Compound & Symmetry & System & Theory & Remark & Result \\
\hline
GeBi$_3$SbTe$_7$ & P3m1, No. 156 & under uniaxial strain of +2.4% in the [11$\bar{2}$0] direction & PBE0@PBE & doubtful: the step to a band edge, which was taken from another method's bands, may not hold here & calculated band gap 0.90 eV \\
La$_2$AlFeO$_6$ & P4/mmm, No. 123 & - & PBE & - & net magnetic moment 0.25 μB/atom \\